DFT results

1. (101) surface of α-cristobalite SiO₂ with a single-silanol density of 4.9 nm⁻², C atom (in a molecule with no bond to the surface; bonded to 2 H, C and S) of intact adsorbed BuSH, coverage 0.61 per nm²: HSE06 ΔSCF on r²SCAN+rVV10 geometries (remark: not checked against measurements) core-level C 1s binding-energy shift (relative to C bonded to 2 H, C and S in gaseous BuSH) -0.29 eV